Calculated properties

Crystal & Symmetry & Case & Functional & Remark & Result \\
\hline
Hf$_2$ZrSSe$_5$ & Cm & sheet, 2-layer-thick film & r2SCAN+D3(BJ) & - & mean distance to the nearest neighbour 2.621 Å; height between the outermost atoms 9.348 Å; mean spacing of the layers 6.181 Å \\
Cd6S4TeSe & C222 & - & PBE & - & hole mass (harmonic mean over directions) 0.220 m_e; shear modulus (Hill average) 15.96 GPa; Young's modulus (Hill average) 43.11 GPa; highest zone-centre vibration of the computed cell 260.9 cm⁻¹; energy of mixing from Cd3S2Se and Cd3S2Te in the I-4m2 structure 1.318 meV/atom; Poisson's ratio (Hill average) 0.350 \\
ZrPt3Si4 & Pm & - & optB86b-vdW & - & density of states within about 0.4 eV of the Fermi level 0.468 states/eV per atom \\
ScTiN$_2$ & Pmmn & neutral N monovacancy (V$_{\mathrm{N}}$) (next to 2 Sc and 4 Ti), supercell of 32 atoms & SCAN & - & density of states within about 0.4 eV of the Fermi level 0.313 states/eV per atom \\
vanadium(V) oxide arsenate & Pmn2$_1$ & - & PBE+D3(BJ) & - & energy of formation -1.56 eV per atom \\
elemental iron & - & (111) film, thickness t ≈ 7 Å & r²SCAN & - & density of states within about 0.2 eV of the Fermi level 0.740 states/eV per atom; spin polarisation near the Fermi level -63.80 %; largest spin moment on one atom 2.966 μB \\
ordered W$_{0.5}$Mo$_{0.5}$S$_2$ & P$\bar{6}$m2 & neutral interstitial Mo (Mo$_{\mathrm{i}}$), (0001)-oriented, in-plane biaxial strain of -3%, supercell size 24 atoms & PBE+D3(BJ) & doubtful & net spin moment of the cell 0.426 μB; largest spin moment on one atom 0.208 μB \\
InAlGa₂Sb₄ & Pmm2 & - & MACE-MPA-0 (machine-learned potential) & - & energy of formation -0.15 eV per atom \\